First-principles data

crystal  symmetry  case  method  work function [eV]
Sc4SbS2  Cmcm  (023) surface  r²SCAN+rVV10  3.22
Al1 Pd1 Sn1  F-43m  (110) surface  DFT-r2SCAN  4.65
Ba1 La2 Te3  P-3m1  (10-13) surface  r²SCAN+rVV10  2.24
Mo1 Ta3  Immm  (010) surface  DFT-r2SCAN  4.77
Nb1 P1 V1  Pnma  (210) surface  DFT-r2SCAN  4.31
Ni2 S1 Se2 Ta1  P2_1/m  (10-1) surface, non-spin-polarized  r²SCAN+rVV10  5.18
Co2 Ni5  C2/c  (31-2) surface  DFT-r2SCAN  4.78
D1a WNi4  -  (110) surface, non-spin-polarized  DFT-r2SCAN  4.51
In2 N1 Y6  Fm-3m  (311) surface  DFT-r2SCAN  3.24
Co2 Ge1 V1  Fm-3m  (110) surface  DFT-r2SCAN  4.55
N3 O2 Zr8  C2/m  (111) surface  DFT-r2SCAN  3.28
N1 Zr4  Cmce  (110) surface  DFT-PBEsol  3.51
TiTa2B2  P4/mbm  (111) surface  DFT-r2SCAN  4.47
Ge1 Zr2  I4/mcm  (103) surface  DFT-r2SCAN  3.59
Ir1 Nb2 Te6  P-31m  (0001) surface  r²SCAN+rVV10  4.55
Co1 Ir1  Pmma  (001) surface  DFT-r2SCAN  4.86
Ir2 S2 Sc7  Imm2  (010) surface  DFT-r2SCAN  3.43
Hf4 N2 Ni1  Cmcm  (023) surface, non-spin-polarized  DFT-r2SCAN  3.55
B8 AlP  -  (11-20) surface  DFT-r2SCAN  5.75
B4 Mn2 Mo1  Immm  (015) surface  DFT-r2SCAN  4.55
Ba1 Pt1 Si3  I4mm  (100) surface  DFT-r2SCAN  3.55
Cu4 Ni3 Zn1  P4/mmm  (100) surface, non-spin-polarized  DFT-r2SCAN  4.38
Al7 Ti3  C2/m  (510) surface  DFT-r2SCAN  4.41
Bi1 Sn2 Sr5  I4/mcm  (102) surface  DFT-PBEsol  2.93